DFT results

Formula & Symmetry & System & Method & Remark & Result \\
\hline
amorphous In-Ga-Zn oxide (In:Ga:Zn = 2:1:1) & - & 18 Zn atoms, defect-free, quenched sample 7 & r²SCAN & such values missed their lab check; a learned potential made the glass & mean size of the quadrupole coupling C_Q of ⁶⁷Zn (over all) 26.0 MHz; mean size of the quadrupole coupling C_Q of ⁶⁷Zn (over the 14 bonded to 4 O) 24.1 MHz; mean size of the quadrupole coupling C_Q of ⁶⁷Zn (over the 3 bonded to 5 O) 26.4 MHz \\
6-coordinate surface site on α-AlF₃(011̄2) & - & ligand transfer F* + SiCl4 → Cl* + SiFCl3, which hands Cl to a top Al atom (originally bonded to 6 F; already with 2 Cl in place of as many F), 1.92 nm² surface cell & HSE06-D3(BJ)//r2SCAN+rVV10 & r2SCAN+rVV10 missed its lab check on barriers; the products lie above the transition state; the saddle covers only part of the step & activation barrier (from the adsorbed state) 0.78 eV; transition-state energy (relative to the separated reactants) 0.13 eV \\
AlMe3 adsorbed on bare TiN(111), ending in Ti & - & adsorbed without dissociation, 1.08/nm² & rev-vdW-DF2 & the same calculation in r2SCAN+rVV10 missed its lab check; may include a change of the slab's magnetic state; at best metastable, as a reacted form is lower in r2SCAN+rVV10 & adsorption energy (against half a free Al2Me6 molecule) -2.54 eV \\
amorphous In-Ga-Zn-O (In:Ga:Zn = 3:2:1) & - & In atom (with a share of the trapped electrons; neighbours O at 2.13, 2.21 and 2.46 Å; nearest metal Ga at 2.89 Å; 3.28 Å from the defect) at interstitial H (charge -1; as a hydroxyl; nearest metals Ga at 2.4 Å, Zn at 2.6 Å, In at 2.7 Å, Ga at 2.8 Å and In at 2.9 Å) & r²SCAN & a learned potential made the glass; it may ionize in a larger cell; metals trap two of the electrons, and in HSE06 such forms are almost never as stable as charge +1 & gain of s electrons in the atom's sphere (relative to the same atom without the defect) 0.26 \\
InGaZnO₄ in the amorphous state & - & In atom (bonded to 5 O; 2.80 Å from the defect) at an O vacancy holding two H (charge +2; as one H on metal and a hydroxyl; the missing O was bonded to 1 In and 2 Ga; nearest metals Ga at 1.9 Å, Ga at 2.1 Å, In at 2.3 Å, Zn at 2.9 Å and Zn at 3.1 Å) & LAK on r2SCAN geometries & such values missed their lab check, which had only other elements; a learned potential made the glass; includes a lasting rearrangement of the glass & quadrupole coupling C_Q of ¹¹⁵In -254 MHz \\
orthorhombic ZrO₂ (Pca21, No. 29) with 12.5% of its cations replaced by Y, one (001) cation plane being filled before the adjacent one is started, and 3.12% of its O sites left vacant to balance the charge & - & fully relaxed Zr₂₈Y₄O₆₂ supercell & r2SCAN+rVV10 & the polar phase is strongly distorted & volume per cation site 34.40 Å³; mean polar displacement of the anions from their fluorite sites 0.176 Å \\
gaseous NiO2 & - & name: nickel dioxide & CCSD(T)//ωB97X-D3(BJ) & not checked against measurements; a large triples correction; a ground state's spin is unsure & vertical electron affinity 3.40 eV; adiabatic electron affinity 3.66 eV; anion vertical detachment energy 3.58 eV \\
NbN & P6̄m2 & Wᵢ defect & r²SCAN & - & Bader charge of W 0.89 e; magnetic moment of W 0.0 μB; relaxation volume 32.2 Å³; shortest W-N distance 1.97 Å; shortest W-Nb distance 2.46 Å \\